| compound | symmetry | method | cell volume per atom [A^3/atom] |
|---|---|---|---|
| HfBaTe₃ | Pnma | r2SCAN+rVV10 | 34.0 |
| Al₄Mn₃Ge₂ | Fdd2 | r2SCAN | 14.1 |
| Bi₅Ti₃Cs | P6/mmm | r2SCAN+rVV10 | 30.2 |
| Bi₄BaK₃O₁₂ | Im-3m | r2SCAN+rVV10 | 14.9 |